Computed values

Within PBE+U, Sr₂FeCuO₆ (space group Fm-3m, cubic) is found to have a net moment of 0.40 μB/atom.
RuNbO₄ (space group Cmmm, orthorhombic) (constrained to the VNbO₄ lattice) was studied in GGA-PBEsol, where its net moment equals 0.14 μB/atom.
K₂OsCl₅Br (space group I4mm, tetragonal) ((001) biaxial strain, ε_∥ = +3%, ε_⊥ = 0) was studied in GGA-PBE, where its net moment equals 0.22 μB/atom.
Within PBE+U, Rb2Ni2Ta4O13 (space group C2/m) is found to have a net moment of 0.19 μB/atom.
Rb₂KNiF₅ (space group P4/mbm, tetragonal) was studied in r²SCAN, where its net moment equals 0.22 μB/atom.
Within r²SCAN, BaCaV₂O₆ (space group Cmcm, orthorhombic) is found to have a net moment of 0.00 μB/atom.
Co₂AgSn (space group Fm-3m, cubic) was studied in LAK (remark: not the ground state; doubtful: the cell isn't fully relaxed), where its net moment equals 0.89 μB/atom.
Within r²SCAN, Mn₄BO₇ (space group P6₃, hexagonal) is found to have a net moment of 1.37 μB/atom.
Mn₂CoFe (space group P4/mmm, tetragonal) was studied in GGA-PBEsol, where its net moment equals 1.74 μB/atom.
BiVO₃ (space group P4mm, tetragonal) (constrained to the BiNiO₃ lattice) was studied in DFT-LDA, where its net moment equals 0.38 μB/atom.
Within GGA-PBEsol, Ta₂CrC₂ (space group R-3m, rhombohedral) is found to have a net moment of 0.27 μB/atom.
Within r²SCAN, RbLiMnO₃ (space group Cmcm, orthorhombic) is found to have a net moment of 0.00 μB/atom.
RbK₂MnF₅ (space group P4/mbm, tetragonal) was studied in r²SCAN, where its net moment equals 0.56 μB/atom.
Within DFT-LDA, Cr2Se3 (space group R-3) is found to have a net moment of 0.00 μB/atom.
MgCrO₂ (space group P4/mmm, tetragonal) was studied in SCAN (remark: not the ground state), where its net moment equals 0.78 μB/atom.
Within PBE+D3(BJ), Mo3VS4Se4 (space group P3m1) is found to have a net moment of 0.07 μB/atom.
WVSe₂Te₂ (space group P3m1, trigonal) was studied in GGA-PBEsol, where its net moment equals 0.13 μB/atom.
Within GGA-PBEsol, Ni is found to have a net moment of 0.65 μB/atom. In the lab, Ni (Fm-3m) shows a saturation moment per atom of 0.616 μB (extrapolated to 0 K).
HfMn₅O₆ (space group P-6, hexagonal) was studied in GGA-PBE (remark: not the ground state), where its net moment equals 1.70 μB/atom.
Within PW91, RuCo (space group Cmmm, orthorhombic) is found to have a net moment of 1.09 μB/atom.
Within GGA-PBEsol, MnNiP (space group P-62m) (+3% biaxial strain in the (0001) plane) is found to have a net moment of 0.73 μB/atom.
Within rev-vdW-DF2, WVMo₂Te₈ (space group P3m1, trigonal) is found to have a net moment of 0.07 μB/atom.
TiMoS₃Te (space group P3m1, trigonal) was studied in r²SCAN+rVV10, where its net moment equals 0.12 μB/atom.
LaGdB₁₂ (space group Fm-3m, cubic) (+1% uniaxial strain parallel to [110]) was studied in GGA-PBEsol, where its net moment equals 0.48 μB/atom.
Within GGA-PBEsol, Fe (space group Fm-3m, cubic) (remark: doubtful) is found to have a net moment of 0.39 μB/atom. As measured, Fe (Im-3m) has a saturation moment per atom of 2.22 μB (bulk).
KCuVN₂ (space group P-4m2, tetragonal) (uniaxial [110] strain of +2%, laterally clamped) was studied in GGA-PBEsol, where its net moment equals 0.19 μB/atom.
Zr₈CoPd₂Cd (space group P4/mmm, tetragonal) was studied in GGA-PBE, where its net moment equals 0.06 μB/atom.
LiCo₂Ga₃O₈ (space group Pmna, orthorhombic) was studied in PBE+U, where its net moment equals 0.00 μB/atom.
TiNiGe (space group Pnma, orthorhombic) was studied in GGA-PBE, where its net moment equals 0.00 μB/atom.
CdMn₂O₃ (space group C2/m, monoclinic) (opposite spins on successive (010) layers) was studied in GGA-PBEsol, where its net moment equals 0.00 μB/atom.
Within PBE+U, Ir₂Mn₄O₉ (space group P-3c1, trigonal) is found to have a net moment of 1.07 μB/atom.
Ba₂Fe₃AgO₆ (space group Fmmm, orthorhombic) was studied in r²SCAN, where its net moment equals 0.00 μB/atom.